At the DFT-r2SCAN level, a Li substitutional on Ag in tetragonal PtAgCu₂ (space group P4/mmm) (1/8 substitution) shows a substitution energy of -0.38 eV.
At the SevenNet-0 (machine-learned potential) level, Cl substituting for F (4-fold site) in NaF3 (space group R-3m) (1 in 24) shows a substitution energy of -0.29 eV.